First-principles data

Q: What does HISS give for a missing oxygen atom near the interface of o-Hf₀.₅Zr₀.₅O₂(100) on a-Al₂O₃ (z = 2.9 Å into a-Al₂O₃ (z = 0 at interface 2), bonding neighbors: 3 Al) (remark: one site in one model; shallow levels aren't counted; a lower structure may be missing)?
A: The stable charge with the Fermi level at the VBM of orthorhombic Hf0.5Zr0.5O2 is 2 e and the stable charge with the Fermi level at the CBM of orthorhombic Hf0.5Zr0.5O2 is 0.00 e.

Q: What does r²SCAN with HSE06 band edges give for a substitutional manganese impurity at the zinc site in S3 Se1 Zn4 (P4̄3m, #215) (ordered alloy) (remark: not converged with the cell's size; less sure for a partly filled d or f shell; the host's gap may be too narrow; this method missed its lab check)?
A: The transition level above valence band (+1/0) is 0.12 eV and the transition level below conduction band (+1/0) is 2.91 eV.

Q: What does PBE0-D3(BJ)/SMD//B3LYP-D4 give for the aqueous cleavage of the Si-O bond of Si(CH3)2-O in the ring Si(CH3)2O(SiH2O)3 (a cluster model of a low-k organosilicate) by F⁻ (1 M etchant, 3 more waters treated explicitly, associative channel) (remark: this method missed its lab check)?
A: The Gibbs energy of the reactant complex relative to the separated reactants (25 °C) is 40.4 kJ/mol, the Gibbs energy of the first transition state relative to the separated reactants (Si-F forms, 25 °C) is 71.1 kJ/mol, the Gibbs energy of the intermediate relative to the separated reactants (adduct, 25 °C) is 70.0 kJ/mol, the Gibbs energy of the second transition state relative to the separated reactants (Si-O breaks, 25 °C) is 85.7 kJ/mol and the Gibbs energy of the product complex relative to the separated reactants (25 °C) is 54.5 kJ/mol.

Q: What does PBEsol on HSE06 geometries give for Mg on C's site next to interstitial H in C (Fd-3m) (charge 0, spin 1/2, about Cs symmetry, nucleus: C with 4 C at 1.50 to 1.60 Å and 1 Mg at 2.01 Å, 1.53 Å from the atom with the most spin, mean of 2 alike)?
A: The isotropic ¹³C hyperfine coupling a is -7.32 MHz, the axial ¹³C hyperfine coupling b (A∥ = a + 2b) is 1.48 MHz and the net spin on the atom (in its Voronoi cell) is 0.006 electrons.

Q: What does LDA + Landauer transport give for the MnP-type NiSi (101) twin boundary with Mn in place of Si (solute coverage 0.99 atoms/nm²) (remark: the same calculation in r2SCAN missed its lab check on pure metals' clean boundaries; a lower structure may exist; what a magnetic solute adds depends strongly on the functional; may not be converged)?
A: The specific resistance added to the clean boundary's is 0.44 fΩ m², the specific resistance is 2.02 fΩ m², the mean electron reflection probability is 56.1 % and the Landauer conductance per area is 0.2784 ×10¹⁵ S/m².

Task: estimate the DFT (PBEsol) result for polar orthorhombic (Pca21) ZrO2 with Mg on 3.12% of the cation sites and Ta on 6.25% of the cation sites (stress-free, one quasi-random Zr29Ta2MgO64 cell, uniform polarization reversal through the tetragonal structure) (remark: not checked against measurements).
Answer: switching barrier 39.2 meV per formula unit, energy of the reversed state relative to the start, with the dopants left in place -0.9 meV per formula unit and spontaneous polarization (half the charge switched along c) 54.2 μC/cm²

Q: What does PBEsol on HSE06 geometries give for a pair made of a substitutional vanadium impurity at the silicon site and a missing carbon atom in 4H-SiC (4H polytype, charge +1, spin 1, on the hexagonal site of C and the hexagonal site of Si, about C3v symmetry, nucleus: Si with 3 C at 1.86 Å, 2.95 Å from the atom with the most spin, mean of 3 alike) (remark: the isotropic part lacks core polarization)?
A: The isotropic ²⁹Si hyperfine coupling a is -13.4 MHz and the axial ²⁹Si hyperfine coupling b (A∥ = a + 2b) is -3.68 MHz.

When W (Im-3m) is measured, the mean surface energy is 2.9 J/m² (crystal-vapour).
Task: estimate the RPBE on rescaled PBEsol geometries result for a (855)-oriented surface of W (Im3̄m, #229) (off-cut from (211), not reconstructed) (remark: not checked against measurements).
Answer: surface energy 3.39 J/m²

Q: What does ωB97M-V/C-PCM//B3LYP-D4 with no outer waters give for the aqueous half-reaction [VOF₄(H₂O)]⁻ + H⁺ + e⁻ → [VF₄(OH)(H₂O)]⁻ (remark: the same calculation in ωB97M-V/SMD missed its lab check)?
A: The standard reduction potential vs SHE is 0.73 V.

Task: estimate the r2SCAN meta-GGA result for Ga2 O3 (R3̄c, #167) (corundum phase, under uniaxial tensile stress in the [0001] direction) (remark: past the first instability in r2SCAN).
Answer: transverse strain (along [2-1-10], at 12.5% tensile strain) -2.3 %, transverse strain (along [2-1-10], at 15% tensile strain) -2.6 %, transverse strain (along [2-1-10], at 17.5% tensile strain) -2.8 %, transverse strain (along [2-1-10], at 20% tensile strain) -2.6 %, transverse strain (along [2-1-10], at 21.2% tensile strain) -2.6 % and transverse strain (along [2-1-10], at 22.5% tensile strain) -2.1 %

Task: estimate the r2SCAN meta-GGA result for Pd (Fm-3m) (in shear on (111) along [-1-12], other stresses relaxed) (remark: a lower, probably false magnetic state was set aside; past the first instability in r2SCAN).
Answer: volume change (at 23.6% shear strain) 2.4 %, volume change (at 24.5% shear strain) 2.6 %, volume change (at 25.4% shear strain) 2.7 %, volume change (at 26.2% shear strain) 2.9 %, volume change (at 28% shear strain) 3.3 % and volume change (at 31.5% shear strain) 4.0 %

Task: estimate the r²SCAN ΔSCF on r²SCAN+rVV10 geometries result for a Cl atom (in Cl4Si2; bonded to Si; one of 4 alike) of the adsorbed product of the step O-H* + O-Si(SiCl3)Cl2* → (O)2Si(SiCl3)Cl* + HCl (earlier: Si2Cl6 binds at O-H and loses Cl as HCl; SiCl3 = trichlorosilyl) on Si(100)-(2×1), with one OH and one H on each dimer, and every OH on the same side of the row (coverage 0.85 per nm²) (remark: its lab check passed, but had no case like this; the surface is metastable, as it has a lower form; the product may have lower forms).
Answer: core-level Cl 2p3/2 binding energy (from the vacuum level of the adsorbate-free surface, calibrated to one measured line) 204.82 eV